Calculated properties

HSE06 run on zinc-blende SiGe (space group F-43m), interstitial Cu, an ordered alloy, charge 0, spin 1/2, about Td symmetry, nucleus: Ge with 4 Si at 2.40 to 2.43 Å and 1 Cu at 2.80 Å, 2.8 Å from the atom with the most spin, mean of 6 alike (remark: probably depends on the cell's size) finished: spin density integrated over the atom's Voronoi cell = 0.009 electrons, integrated s spin density inside the atomic PAW sphere = 0.003 electrons, spin-up minus spin-down p occupation in the atom's PAW sphere = -0.002 electrons, atomic d spin population ρ_d (PAW sphere) = 0.003 electrons
HSE06-D3(BJ)//r²SCAN+rVV10 run on amorphous SiO2 with 4.1 F per nm², reaction Si* + F* + Al(CH3)3(g) → Si(CH3)* + AlF(CH3)2(g) at a top Si atom (originally bonded to 3 O and 1 F), 1.45 nm² cell (remark: not checked against measurements; one patch of a glass that a learned potential made) finished: energy of reaction for ligand uptake = -0.72 eV
HSE06-D3(BJ)//r²SCAN+rVV10 run on clean silicon (001) surface with a 2×1 reconstruction, reaction GeH4(g) → GeH3* + H* (dissociative adsorption) at facing atoms of two dimer rows (bare Si and bare Si), surface cell area 2.36 nm² (remark: not checked against measurements) finished: adsorption energy of the reactant before it reacts (negative values mean binding) = -0.61 eV
r²SCAN+rVV10//rev-vdW-DF2 run on tetragonal Ni12P5 (remark: not checked against measurements; has imaginary modes) finished: Δ_fH at T = 298 K, harmonic, referenced to Ni(s) + black P = -0.495 eV/atom